Calculated properties

The reaction Mo(CO)6 → Mo(CO)5* + CO at a full inhibitor layer of butanoic acid (bound by nPrCOOH + OH* → C4H7O2* + H2O; 3.4 per nm²), less one molecule per cell, on amorphous SiO2 with 4.1 OH/nm² (supercell area 1.45 nm², p_gas = 10 Pa) was studied in transition-state theory on r²SCAN+rVV10 (remark: not checked against measurements; one patch of a glass that a learned potential made; the slab has a lower form; with estimated vibrations), where its log₁₀ of the Arrhenius prefactor for the surface reaction starting from the adsorbed state, in s⁻¹, at 250 °C equals 12.2 and its decadic logarithm of the rate coefficient in s⁻¹ for reaction out of the adsorbed state at 250 °C equals -0.2.
Within transition-state theory on r²SCAN+rVV10, the reaction [C6H15O3Si]* + MoO2Cl2 → Cl* + [C6H15O3Si]MoO2Cl* at a full inhibitor layer of trimethoxy(propyl)silane (bound by Si(nPr)(OMe)3 → SiC6H15O3* + ½ H2; 1.9 per nm²) on bare ruthenium(0001) (supercell area 1.57 nm², p_gas = 10 Pa) (remark: not checked against measurements; from a constrained structure, not a true saddle; the adsorbed precursor is ionized, so this holds only at about one per cell; the top may be a constrained point on the way into the layer; with estimated vibrations) is found to have a log₁₀ of the Arrhenius prefactor for the surface reaction starting from the adsorbed state, in s⁻¹, at 400 °C of 12.6 and a decadic logarithm of the rate coefficient in s⁻¹ for reaction out of the adsorbed state at 400 °C of 8.3.